First-principles data

Formula & System & Functional & Remark & min. Co-C bond distance [angstrom] & Length of the longest cobalt–carbon bond [angstrom] & Shortest Co(adsorbate)–Ti(surface) bond length [angstrom] & Largest Co(adsorbate)–Ti(surface) bond distance [angstrom] & Δz above the uppermost heavy atom of the adsorbate-free surface [angstrom] \\
\hline
pristine titanium (0001) substrate & Co atom (in C6H5CoO; bonded to 6 C, and to 3 Ti of the surface) of the adsorbed product of the step CoCp(CO)2 → Co(C5H5)(CO)* + CO*, surface coverage 0.84 nm⁻² & r²SCAN+rVV10 & the product may have lower forms & 1.88 & 2.14 & 2.39 & 2.98 & 1.8 \\